Calculated properties

ordered HfSn0.75Ge0.25 (P-43m, cubic) / r²SCAN / density 7.237 g/cm³ / mean distance to the nearest neighbour 2.700 Å / lattice constant a 6.401 Å / mean distance from the Hf site to its 4 nearest neighbours 2.774 Å